Simulation summary

Q: What does r2SCAN meta-GGA give for CaAg<sub>2</sub>HfF<sub>8</sub> (Pmmm)?
A: The Ag-site V<sub>zz</sub> is -4.55 ×10²¹ V/m², the asymmetry parameter η of the Ag EFG tensor is 0.86, the Ca-site V<sub>zz</sub> is -3.50 ×10²¹ V/m², the asymmetry parameter η of the Ca EFG tensor is 0.80, the magnitude of C<sub>Q</sub>(Ca) is 3.45 MHz and the highest ν<sub>NQR</sub>(Ca) is 0.689 MHz.

Task: estimate the r2SCAN meta-GGA result for Ba3Ag2Zn4 (C2/m).
Answer: L* (CIELAB colour) 85, CIE a* 0.00, b* 7 and C* 7

Q: What does r2SCAN+rVV10 give for Tl<sub>2</sub>AcSbTe<sub>4</sub> (P2/m)?
A: The density-of-states mass of conduction electrons is 0.22 m₀, the effective density of states in the conduction band at 300 K is 2.6e+18 cm⁻³, the energy separation to the next conduction band is 0.16 eV, the effective hole mass is 0.29 m₀, the m<sub>h</sub>* (DOS) is 0.28 m₀ and the valence-band effective DOS at 300 K is 3.6e+18 cm⁻³.

Task: estimate the r2SCAN meta-GGA result for spinel HgCr<sub>2</sub>Se<sub>4</sub>.
Answer: mercury 5d density of states at the Fermi energy per eV per mercury atom 0.001, chromium 3d density of states at the Fermi energy per eV per chromium atom 0.00 and selenium 4p density of states at the Fermi energy per eV per selenium atom 0.004